First-principles data

SnGe₁₃ [Imm2, No. 44], Sn_Ge⁰ (site 6 of 7), 28-atom cell, Ge-rich by DFT-LDA -> formation energy 0.0 eV
Ti₂Nb, (001) film, about 13 Å thick, with Zr for the outermost Ti by DFT (PBEsol) -> mean distance to the nearest neighbour 2.808 Å, height between the outermost atoms 11.89 Å, distance from a replaced site to the nearest atom of the rest of the film 2.867 Å